DFT results

Within r²SCAN+rVV10, tBuNH2 adsorbed on bare TiN(100) (molecular adsorbate, areal density 0.86 nm⁻²) (remark: this method missed its lab check) is found to have an adsorption energy (negative if bound) of -1.21 eV. Within HSE06-D3//r²SCAN+rVV10, NH₂ on a free-standing WS₂ monolayer (molecular adsorbate, areal density 0.72 nm⁻²) (remark: not checked against measurements) is found to have an adsorption energy (negative if bound) of -0.20 eV. SiH(NMe2)3 adsorbed on bare Ir(111) (molecular adsorbate, areal density 0.98 nm⁻²) was studied in rev-vdW-DF2 (remark: the same calculation in r2SCAN+rVV10 missed its lab check; at best metastable, as a reacted form is lower in r2SCAN+rVV10), where its adsorption energy (negative if bound) equals -1.56 eV. Within rev-vdW-DF2//r²SCAN+rVV10, AlMe2(OiPr) adsorbed on bare Si(100), with buckled dimers (p(2×2)) (molecular adsorbate, areal density 0.85 nm⁻²) (remark: the same calculation in r2SCAN+rVV10 missed its lab check; counts from the monomer, though the vapour can be largely dimers; at best metastable, as a reacted form is lower in r2SCAN+rVV10) is found to have an adsorption energy (negative if bound) of -2.54 eV. Within optB88-vdW//rev-vdW-DF2, SiF₄ on Co/Si-terminated CoSi(100) (remark: the same calculation in rev-vdW-DF2 missed its lab check) is found to have an adsorption energy (negative if bound) of -0.31 eV and a formation energy (against HF(g), SiH4(g) and H2(g)) of -5.67 eV. iPrOH adsorbed on W(110), with half a layer of O in threefold hollows (2×1) (molecular adsorbate, areal density 0.88 nm⁻²) was studied in r²SCAN+rVV10 (remark: not checked against measurements), where its adsorption energy (negative if bound) equals -1.11 eV. atomic O adsorbed on θ-TaN(0001), with a full layer of NH in the places of the next N (coverage 1.12 per nm²) was studied in r²SCAN+rVV10 (remark: not checked against measurements; the program warned about an electronic state; an idealized termination; a bond of the surface opens), where its adsorption energy (negative if bound) equals -5.41 eV and its adsorption energy (against half a free O2 molecule) equals -2.58 eV. Within vdW-DF2, N₂ on unpassivated CoSi₂(111), Si-Co-Si trilayer-terminated (molecular adsorbate, areal density 0.91 nm⁻²) (remark: not checked against measurements) is found to have an adsorption energy (negative if bound) of 0.05 eV. Within optB88-vdW//rev-vdW-DF2, Al(Me-amd)(CH3)2 adsorbed on Al/Sc-terminated Al3Sc(111) (Me-amd: N,N'-dimethylacetamidinate) (remark: the same calculation in rev-vdW-DF2 missed its lab check) is found to have an adsorption energy (negative if bound) of -1.40 eV and a formation energy (against Al(s), CH4(g), NH3(g) and H2(g)) of 2.89 eV. Within r²SCAN+rVV10, AsH3 adsorbed on bare rutile TiO2(110) (coverage 0.87 per nm², intact) (remark: not checked against measurements; depends on the slab's thickness) is found to have an adsorption energy (negative if bound) of -0.68 eV. Within rev-vdW-DF2, surface-bound C₂H₂ on silicon-terminated NiSi₂(111) (remark: this method missed its lab check) is found to have an adsorption energy (negative if bound) of -1.91 eV and a formation energy (against CH4(g) and H2(g)) of 2.59 eV. Within RPBE//rev-vdW-DF2, CH2CCH2 adsorbed on Mo(111) (remark: the same calculation in rev-vdW-DF2 missed its lab check) is found to have an adsorption energy (negative if bound) of -1.70 eV and a formation energy (against CH4(g) and H2(g)) of 3.14 eV. Cl(ads) on Co(0001) was studied in optB88-vdW//rev-vdW-DF2 (remark: the same calculation in rev-vdW-DF2 missed its lab check), where its adsorption energy (negative if bound) equals -3.73 eV and its formation energy (against HCl(g) and H2(g)) equals -1.53 eV. Within HSE06-D3//r²SCAN+rVV10, AlEt3 adsorbed on AlN(0001), with NH2 on three in four of the top Al atoms and NH3 on the rest (molecular adsorbate, areal density 1.00 nm⁻²) (remark: not checked against measurements; the slab has an unscreened polarization field; counts from the monomer, though the vapour can be largely dimers) is found to have an adsorption energy (negative if bound) of -1.30 eV. SiMe3Cl adsorbed on hydroxylated monoclinic ZrO2(-111), with 4.5 bridging OH per nm² (molecular adsorbate, areal density 0.75 nm⁻²) was studied in ωB97M-V//r²SCAN+rVV10 (remark: not checked against measurements; at best metastable, as a reacted form is lower in r2SCAN+rVV10), where its adsorption energy (negative if bound) equals -0.74 eV. Within RPBE//rev-vdW-DF2, cyclo[CH2CH2CH2CH2CHCH] adsorbed on Si-terminated TiSi(210) (axes b < c < a) (remark: the same calculation in rev-vdW-DF2 missed its lab check) is found to have an adsorption energy (negative if bound) of 0.08 eV and a formation energy (against CH4(g) and H2(g)) of 6.10 eV. Within RPBE-D3//r²SCAN+rVV10, atomic Cl adsorbed on fluorinated bixbyite Y2O3(111), with 3.1 bridging F per nm² (0.52 adsorbates per nm²) (remark: not checked against measurements; a self-trapped state could be lower; the gap nearly closes, so it's sensitive to the cell and method) is found to have an adsorption energy (negative if bound) of -2.10 eV and an adsorption energy (against half a free Cl2 molecule) of -0.81 eV. Within ωB97M-V//r²SCAN+rVV10, dicobalt hexacarbonyl tert-butylacetylene adsorbed on dried amorphous SiO2, with strained, exposed Si and 1.4 free OH per nm² (coverage 0.69 per nm², intact) (remark: the same calculation in r2SCAN+rVV10 missed its lab check; one small patch, and a learned potential made the glass; the surface is metastable, as it has a lower form) is found to have an adsorption energy (negative if bound) of -0.92 eV. PhSH adsorbed on hydroxylated α-Al2O3(0001), with 15.3 bridging OH per nm² (coverage 0.73 per nm², intact) was studied in rev-vdW-DF2//r²SCAN+rVV10 (remark: not checked against measurements), where its adsorption energy (negative if bound) equals -0.70 eV. Within ωB97M-V//r²SCAN+rVV10, Ge(100)-(2×1) with one OH and one H on each dimer (OH all on the same side of the row) and adsorbed CO (molecular adsorbate, areal density 0.78 nm⁻²) (remark: not checked against measurements; at best metastable, as a reacted form is lower in r2SCAN+rVV10) is found to have an adsorption energy (negative if bound) of -0.20 eV. H2O2 adsorbed on fluorinated wurtzite ZnO(10-10), with 11.9 F per nm² (coverage 0.75 per nm², intact) was studied in r²SCAN+rVV10 (remark: not checked against measurements; the surface is metastable, as it has a lower form), where its adsorption energy (negative if bound) equals -1.18 eV. AlMe2Cl adsorbed on amorphous Ta2O5 with 4.7 OH per nm² (molecular adsorbate, areal density 0.79 nm⁻²) was studied in HSE06-D3//r²SCAN+rVV10 (remark: not checked against measurements; one small patch, and a learned potential made the glass; counts from the monomer, though the vapour can be largely dimers; the surface is metastable, as it has a lower form), where its adsorption energy (negative if bound) equals -2.30 eV. Within r²SCAN+rVV10, HNEt2 adsorbed on bare Cu(111) (molecular adsorbate, areal density 1.14 nm⁻²) (remark: this method missed its lab check) is found to have an adsorption energy (negative if bound) of -1.09 eV. CH₃C(CH₃)O/Ru(0001) was studied in optB88-vdW//rev-vdW-DF2 (remark: the same calculation in rev-vdW-DF2 missed its lab check), where its adsorption energy (negative if bound) equals -1.08 eV and its formation energy (against CH4(g), H2O(g) and H2(g)) equals 1.73 eV. Within rev-vdW-DF2//r²SCAN+rVV10, HfCp2Cl2 adsorbed on amorphous Si3N4 with 4.3 NH2 and 4.3 NH per nm² (molecular adsorbate, areal density 0.86 nm⁻²) (remark: not checked against measurements; one small patch, and a learned potential made the glass; the surface is metastable, as it has a lower form) is found to have an adsorption energy (negative if bound) of -0.85 eV. Within RPBE-D3//r²SCAN+rVV10, SiH2(NEt2)2 adsorbed on hydroxylated monoclinic HfO2(-111), with 2.3 terminal OH, 2.3 bridging OH and 2.3 H2O per nm² (molecular adsorbate, areal density 0.57 nm⁻²) (remark: not checked against measurements) is found to have an adsorption energy (negative if bound) of -0.95 eV. Within ωB97M-V//r²SCAN+rVV10, the NH₂ adsorption complex on Si₀.₅Ge₀.₅(100)-(2x1) at an chlorine coverage of one atom per dimer atom (molecular adsorbate, areal density 0.82 nm⁻²) (remark: not checked against measurements; distant slab atoms move, so it may depend on the cell's size; one random arrangement of the alloy; at best metastable, as a reacted form is lower in r2SCAN+rVV10; a bond of the surface opens) is found to have an adsorption energy (negative if bound) of -2.10 eV. Within rev-vdW-DF2//r²SCAN+rVV10, AlMe3 adsorbed on fluorinated bixbyite In2O3(111), with 3.4 bridging F per nm² (molecular adsorbate, areal density 0.56 nm⁻²) (remark: not checked against measurements; counts from the monomer, though the vapour can be largely dimers; at best metastable, as a reacted form is lower in r2SCAN+rVV10) is found to have an adsorption energy (negative if bound) of -1.62 eV. Within optB88-vdW//rev-vdW-DF2, SiClF₃(ads) on the mixed Si–Ti termination of C54-TiSi₂(131) (unit cell edges a < b < c) (remark: the same calculation in rev-vdW-DF2 missed its lab check) is found to have an adsorption energy (negative if bound) of -0.69 eV and a formation energy (against HF(g), SiH4(g), HCl(g) and H2(g)) of -5.51 eV. surface-bound AlH(CH₃)₂ on aluminum-terminated Al₃Ta(110) was studied in rev-vdW-DF2 (remark: this method missed its lab check), where its adsorption energy (negative if bound) equals -1.70 eV and its formation energy (against Al(s), CH4(g) and H2(g)) equals 0.09 eV. N2 adsorbed on Rh(211) was studied in RPBE//rev-vdW-DF2 (remark: the same calculation in rev-vdW-DF2 missed its lab check), where its adsorption energy (negative if bound) equals -0.47 eV and its formation energy (against NH3(g) and H2(g)) equals 1.14 eV. Zn(C2H5)2 adsorbed on Ni(111) was studied in RPBE//rev-vdW-DF2 (remark: the same calculation in rev-vdW-DF2 missed its lab check; some starts fell apart, so it may be short-lived), where its adsorption energy (negative if bound) equals 0.25 eV and its formation energy (against Zn(s), CH4(g) and H2(g)) equals 4.02 eV.